ordered Sc0.5Al0.5N [#123] (+2.4% uniaxial strain parallel to [110]) was studied in mBJ, where its electron effective mass equals 0.38 electron masses.
3C-SiC [#216] (20 GPa) was studied in GGA-PBEsol, where its electron effective mass equals 0.28 electron masses. Measurements on SiC (zincblende, F-43m) at ambient pressure find an electron mass of 0.31 m_e.
Within rev-vdW-DF2, BN [Fmm2] (at 1 GPa) is found to have an electron effective mass of 0.47 electron masses.
Within GGA-PBEsol, ordered In0.5Al0.5P [#156] (under biaxial strain of +0.8% in the (0001) plane) is found to have an electron effective mass of 0.36 electron masses.